## interstitial Li near the interface of amorphous Al2O3 on amorphous InGaZn4O7, 1.3 Å into the amorphous Al2O3 from interface 1, bonded to 4 O at charge +1
r2SCAN meta-GGA results
remark: one site in one model; shallow levels aren't counted
only stable charge state within the gap of amorphous InGaZn₄O₇: 1 e

## zinc interstitial near the heterointerface of an amorphous HfO₂ film on amorphous InGaZn₄O₇, 5.9 Å into the amorphous HfO2 from interface 1, bonded to 5 O at charge +2
HISS results
remark: one site in one model; shallow levels aren't counted; includes a wider rearrangement of the stack
only stable charge state within the gap of amorphous InGaZn₄O₇: 2 e